| Crystal | Space group | Case | Method | Vacuum work function [eV] |
|---|---|---|---|---|
| Co2 Ni1 W1 | I4/mmm | (100) surface plane, slab thickness = 3.6 Å | r2SCAN+rVV10 | 4.99 |
| Sb2 Ti1 Zr1 | P21 | (100) surface plane, slab thickness = 11.0 Å | r²SCAN | 4.06 |
| Ge2 La1 Rh1 | Cmcm | (001) surface plane, slab thickness = 6.5 Å | vdW-DF2 | 3.76 |
| Hf1 N1 Zr4 | P-1 | (110) surface plane, slab thickness = 11.1 Å | r²SCAN | 3.58 |